Computed values

Compound  Symmetry  System  Theory  Result  lab value
Li3BaCd6  P6/mmm  -  DFT (r2SCAN)  density 5.91 g/cm³; energy relative to competing phases 59 meV atom⁻¹; E_coh 1.55 eV per atom; N(EF) 0.39 per eV per atom  -
SrLaFeO4  P4/mmm  -  r²SCAN+U  density 5.92 g/cm³  -
YbHfRe4  P-3m1  -  DFT (r2SCAN)  density 17.29 g/cm³; energy relative to competing phases -2 meV atom⁻¹; E_coh 6.71 eV per atom; N(EF) 0.82 per eV per atom  -
RbRhSb  P4/nmm  -  DFT-PBE  density 4.88 g/cm³; energy relative to competing phases 11 meV atom⁻¹; E_coh 3.46 eV per atom; N(EF) 0.61 per eV per atom  -
Ba4PbBiO8  P2/m  -  DFT (r2SCAN)  density 7.13 g/cm³; energy relative to competing phases 72 meV atom⁻¹; E_coh 4.72 eV per atom; N(EF) 0.14 per eV per atom  -
Cs2CrSnCl6  I4/mmm  -  DFT (r2SCAN)  density 3.61 g/cm³; E_coh 3.31 eV per atom; N(EF) 0.094 per eV per atom  -
CaNiMn2O5  Pbcm  -  r²SCAN+U  density 5.04 g/cm³; energy relative to competing phases 62 meV atom⁻¹  -
Th7Ni3  P63mc  -  DFT-PBE  density 11.45 g/cm³; energy relative to competing phases -19 meV atom⁻¹; E_coh 6.11 eV per atom; N(EF) 1.21 per eV per atom  -
SnReCl8  Immm  -  r²SCAN+rVV10  density 3.90 g/cm³; E_coh 3.18 eV per atom  -
ScPdZn  Cmcm  -  DFT (r2SCAN)  density 7.03 g/cm³; energy relative to competing phases -42 meV atom⁻¹; N(EF) 0.52 per eV per atom  -
RbI2Cl  Pnma  -  DFT-PBE  density 3.64 g/cm³; E_coh 2.18 eV per atom  -
Ca5SiAs2  Ama2  -  DFT (r2SCAN)  density 2.91 g/cm³; energy relative to competing phases 15 meV atom⁻¹; E_coh 3.65 eV per atom; N(EF) 0.04 per eV per atom  -
BaPdP2  I4/mmm  non-spin-polarized  DFT (r2SCAN)  density 5.28 g/cm³; E_coh 4.04 eV per atom; N(EF) 0.06 per eV per atom  -
Fe3Os3Ga2  P-4m2  -  DFT (r2SCAN)  density 13.81 g/cm³; energy relative to competing phases 143 meV atom⁻¹; E_coh 5.47 eV per atom; N(EF) 0.80 per eV per atom  -
LaCu3Si2  P6/mmm  -  DFT-PBE  density 6.55 g/cm³; energy relative to competing phases 202 meV atom⁻¹; E_coh 4.28 eV per atom; N(EF) 0.41 per eV per atom  -
Fr2AgTaSe4  C2  -  r²SCAN+rVV10  density 6.12 g/cm³; energy relative to competing phases -20 meV atom⁻¹  -
PtBr2  R-3m  -  r²SCAN+rVV10  density 7.78 g/cm³; E_coh 3.06 eV per atom  PtBr2 (phase not stated): density = 6.65 g/cm³ (298 K), cohesive energy = 2.96 eV per atom (heats of formation)
CsKTeBr4  Pmmm  -  DFT (r2SCAN)  density 3.58 g/cm³; energy relative to competing phases 68 meV atom⁻¹; E_coh 2.60 eV per atom  -
Li2HgO2  I4/mmm  -  DFT (r2SCAN)  density 5.86 g/cm³; energy relative to competing phases -128 meV atom⁻¹; E_coh 3.34 eV per atom  -
ZrNiGe  R3m  -  DFT-PBE  density 7.46 g/cm³; energy relative to competing phases 27 meV atom⁻¹; E_coh 5.67 eV per atom; N(EF) 0.13 per eV per atom  -
Mg3Sc2Si3O12  Ia-3d  -  DFT (r2SCAN)  density 3.51 g/cm³; energy relative to competing phases 90 meV atom⁻¹; E_coh 6.25 eV per atom  -
Sb2O5  Cc  -  DFT (r2SCAN)  density 4.67 g/cm³; energy relative to competing phases 171 meV atom⁻¹; E_coh 4.00 eV per atom  Sb2O5 (C2/c): density = 6.7 g/cm³; Sb2O5 (cubic): cohesive energy = 4.0952 eV per atom (0 K)
Cs2CdPdCl6  I4/mmm  -  r²SCAN+rVV10  density 4.12 g/cm³; energy relative to competing phases 32 meV atom⁻¹; E_coh 3.13 eV per atom  -
CuZnFe4O8  Cm  -  r²SCAN+U  density 5.31 g/cm³; energy relative to competing phases 55 meV atom⁻¹  -